Calculated properties

Task: estimate the evGW0@r2SCAN result for NaBaTiBiO6 (space group F-43m) (under biaxial strain of +1% in the (001) plane, other dimensions fixed).
Answer: calculated smallest direct gap 2.572 eV

Q: What does DFT-HSE06 give for AuCuS (gold copper sulfide) (space group Cmcm)?
A: The calculated smallest direct gap is 1.333 eV.